Simulation summary

ωB97M-V/SMD//B3LYP-D4 with no outer waters gives the aqueous-phase ligand exchange [Fe(NO3)(H2O)5]⁺ + NO3⁻ → [Fe(NO3)2(H2O)3] + 2 H2O (ligand, in any protonation state: nitrate) (remark: this method missed its lab check; the method's mean absolute error on like measurements is 9.3 log units) a log10 of the stability constant at 25 °C of 2.8 and a standard reaction free energy ΔG° at 25 °C of -16.0 kJ mol⁻¹.
PBEsol gives C-doped monoclinic HfO2 (P21/c) with C on 3.12% of anion sites and charge-compensating vacancies on 3.12% of O sites (stress-free, Hf32C2O60 cell) (remark: not checked against measurements) a calculated band gap (counting any defect levels) of 2.50 eV.
r2SCAN+rVV10//rev-vdW-DF2 gives Si2H6* → SiH3SiH2* + H* on Ni/Si-terminated NiSi(111) with 1.3 iPr-amd per nm² (1.54 nm² cell, iPr-amd: N,N'-diisopropylacetamidinate) (remark: the same calculation in rev-vdW-DF2 missed its lab check on clean surfaces' barriers; an adsorbed state may be short-lived; the layer rearranges into a higher form than its reference, and a lower one may exist; the barrier may be far too high, as the top wasn't joined to the reactant; no saddle, as the path falls straight to the products) an energy of the highest point on the proposed path relative to the adsorbed reactant of 0.00 eV.
r2SCAN+rVV10 predicts that B on Se's site in orthorhombic Sb2Se3 (Pnma) (on the 4c site with 5 Sb neighbours at a mean 3.00 Å) has a nearest-neighbor B-Se distance (charge state -1) of 2.03 Å, a boron displacement from the lattice site in the -1 charge state of 2.75 Å, a nearest-neighbor B-Sb distance (charge state -3) of 2.27 Å and a boron displacement from the lattice site in the -3 charge state of 0.47 Å.
r2SCAN+rVV10 predicts that the etch step (*N)3Si(NH2) + HF(g) + NH3(g) → (*N)2SiF(NH2) + *NH + NH3(g) (HF breaking the Si-N back bond, with NH3 as the proton's relay) on a-Si3N4 surface model with 4.3 NH2 sites and 4.3 NH sites per nm² (at the Si that starts bonded to N at 1.73, N at 1.73, N at 1.79 and N at 1.79 Å, whose 1.79 Å bond breaks, 1.16 nm² cell) (remark: this method missed its lab check on barriers; a higher saddle may lie on the way; a lower path may exist; its edge-sharing tetrahedra may be unusually reactive; one patch of a glass that a learned potential made; one site of one small amorphous model; other bonds change too; the saddle covers only a later part of the step; the surface is metastable, as it has a lower form) has an activation barrier relative to the adsorbed reactants of 1.00 eV, a saddle-point energy relative to the separated-reactant asymptote of -0.51 eV and an overall activation barrier including desorption (largest uphill energy difference from any state to a later one) of 1.00 eV.
transition-state theory on HSE06-D3(BJ)//r2SCAN+rVV10 with a CCSD(T) cluster correction gives the reaction SiH2(g) + CH3* → CH2(SiH3)* (insertion in a surface bond) at a surface Si atom on 4H-SiC(11-20) slab with the remaining surface sites capped by H atoms (a neighbouring C bears H, 1.07 nm² cell) (remark: not checked against measurements) a log10 of the barrier-crossing rate in s⁻¹ per vacant site from the gas phase at 1100 °C and 1 Torr of 0.9, a log10 of the barrier-crossing rate in s⁻¹ per vacant site from the gas phase at 1350 °C and 1 Torr of 1.4 and a log10 of the barrier-crossing rate in s⁻¹ per vacant site from the gas phase at 1600 °C and 1 Torr of 1.7.
r2SCAN on r2SCAN+rVV10 geometries gives a surface Si atom (bonded to O and Ge, and to F and Cl of the adsorbate; 0.5 Å above the adsorbate-free surface's top heavy atom) beside reacted ClF3 (split into Cl (on Si) and 3 × F (on Si)) on dimerized (100) face of Si0.5Ge0.5, each dimer carrying OH on its silicon atom and H on its germanium atom, with the OH groups zigzagging from side to side along the row (coverage 0.82 per nm²) (remark: one random arrangement of the alloy; other products may be lower) a ground-state QTAIM charge of Si of 2.40 e and a net Bader charge of the core-ionized silicon atom, core-hole charge included of 2.10 e.
HSE06 ΔSCF on r2SCAN+rVV10 geometries predicts that a surface Hf atom (bonded to 6 O, and to N of the adsorbate; 0.8 Å below the adsorbate-free surface's top heavy atom; one of 2 alike) beside intact adsorbed ZrCp(NMe2)3 on clean (-111) face of HfO2 in the monoclinic phase (coverage 0.76 per nm²) (remark: its lab check passed, but had no case like this; its calibration, in a metal, may not carry over; less sure for a transition metal in a compound) has a Hf 4f7/2 core ionization energy (relative to the vacuum level of the surface with no adsorbate, calibrated using one experimental peak) of 21.31 eV.
DD-RSH-CAM gives an Ir_{Si} center in ZrSiO4 (I41/amd, #141) (remark: spin-orbit coupling matters here, and is left out; less sure for a partly filled d or f shell; an unsure finite-size correction) a (4-/5-) CTL above the VBM of 6.91 eV and a (4-/5-) CTL below the CBM of 1.08 eV.
LC-ωPBE-D3(BJ)/SMD//B3LYP-D4 gives HF + Si(OH)3(SiH2SiH3) → SiF(OH)3 + Si2H6 (in water) (undissociated molecules at 1 mol/L in pure water, no explicit solvent) (remark: checked against only a few measurements; the continuum hydrates HF too weakly) a G(products) − G(reactants) at 25 °C of -145.6 kJ mol⁻¹.
RPBE//r2SCAN+rVV10 gives the etch step (*Si)2(*SiF)SiF + NF3(g) → (*Si)(*SiF)SiF2 + *Si(NF2) (NF3 breaking the Si-Si back bond) on Si(100)-(2×1):F with one F per dimer atom (1.18 nm² cell) (remark: r2SCAN+rVV10 missed its lab check on barriers; a lower path may exist; other bonds change too) an activation barrier relative to the adsorbed reactants of 0.51 eV, a saddle-point energy relative to the separated-reactant asymptote of 0.77 eV, a reverse barrier of 1.43 eV and an overall E_a (max. rise from any state to a later state) of 0.77 eV.
BEEF-vdW on rescaled rev-vdW-DF2 geometries gives H migration toward the interior of RhAl at its Al/Rh-terminated (110) facet (the most weakly bound atom of an adsorbed layer of 10.6 H atoms/nm² (8 per cell), with the others left on the surface, from its most stable site up to 2.15 Å deep to that 2.15 to 4.3 Å deep) (remark: not checked against measurements; not the effective barrier, as the route passes a lower minimum that would trap the atom) a saddle-point energy relative to the initial site, ZPE not included of 0.43 eV.
r2SCAN with half a core hole gives an O atom (neighbours Ga at 1.80 Å (which has 4 O), Ga at 1.85 Å (4 O), In at 2.28 Å (5 O); 3.38 Å from the defect) at an O vacancy (charge +2; the missing O was bonded to 1 In and 2 Ga; nearest metals Ga at 2.4 Å, In at 2.5 Å, Ga at 3.4 Å, In at 3.4 Å and Ga at 3.4 Å) in a-In–Ga–Zn–O with cation ratio In:Ga:Zn = 2:3:1 (1 eV broadening, energy scale calibrated to ZnO's measured peak) (remark: such values missed their lab check; a learned potential made the glass; includes a lasting rearrangement of the glass) an O K-edge absorption onset at a cross section of 0.25 Mb of 532.07 eV, an absorption-weighted mean photon energy ⟨E⟩ at the O K edge from 528 to 548 eV of 539.02 eV, an O K-edge NEXAFS peak position (1st of 3) of 533.9 eV, an O K-edge photoabsorption peak location (no. 2 of 3) of 539.3 eV and an O K-edge photoabsorption peak location (no. 3 of 3) of 545.0 eV.
r2SCAN predicts that the (Be_{i} + Al_{Ga}) complex in α-GaN (charge +2) has an average partial charge from Bader analysis of 2 gallium atoms 3.3 Å away from the defect center of 1.62 e, a q_Bader(Ga) for one atom 3.7 Å from the defect center of 1.60 e, an average partial charge from Bader analysis of 2 nitrogen atoms 3.8 Å away from the defect center of -1.61 e and a q_Bader(Ga) for one atom 4.1 Å from the defect center of 1.62 e.
rev-vdW-DF2 predicts that an ordered monolayer of the thiol C6H6S (R-SH → RS* + ½ H2, R = phenyl) on clean ZrN(100) surface (3.18 molecules per nm², 1 per cell) (remark: this kind of calculation missed its lab check; such changes were mostly too negative) has a work function change upon coating of 0.83 eV.
HSE06 gives the (V_{O} + Ga_{Ti}) complex in rutile (TiO2) (charge 0, spin 1/2, about C1 symmetry, nucleus: O with 3 Ti at 1.85 to 2.02 Å, 2.02 Å from the atom with the most spin) (remark: the defect's images may have set the spin's place) an a_iso(¹⁷O) of 6.53 MHz, a ¹⁷O dipolar hyperfine coupling T (A∥ = a_iso + 2T) of -2.97 MHz, a quadrupolar coupling constant χ of oxygen-17 of 1.32 MHz, an EFG asymmetry (V_xx − V_yy)/V_zz of 0.85, a spin density integrated over the atom's Voronoi cell of 0.013 electrons and a spin-up minus spin-down s occupation in the atom's PAW sphere of -0.001 electrons.